DFT results

Q: What does r2SCAN+D3(BJ) give for a (100)-oriented surface of Al<sub>6</sub>PAs<sub>5</sub> in C2, #5 (12.0 Å thin film) (remark: doubtful: it includes the strain energy of another functional's geometry)?
A: The surface energy per unit area is 1.00 J m-2.

Q: What does r2SCAN give for substitutional Mn on the Bi site (5-fold site) in Ba<sub>2</sub>Ag<sub>4</sub>Bi<sub>3</sub>Sb in C222, #21 (substitution level 1/9) (remark: doubtful)?
A: The substitutional energy is 1.59 eV.